Crystal, Symmetry, Functional, Share of the lattice thermal conductivity that is tunnelling between modes in r2SCAN+U with dispersion forces at 300 K [%], Smallest principal value of the r2SCAN+U+vdW lattice thermal conductivity tensor at 300 K [W/m-K], "Phonon thermal conductivity anisotropy factor at 300 K (most over least conductive direction, vdW-corrected r2SCAN+U)", Frequency-normalised mean phonon broadening at 300 K in r2SCAN+U with van der Waals interactions [%], Average lattice thermal conductivity at 300 K (dispersion-corrected r2SCAN+U) [W/m-K]
NbVO5, P4/n, Boltzmann equation in r²SCAN+U+rVV10, 6.91, 3.98, 1.6, 2.2, 5.57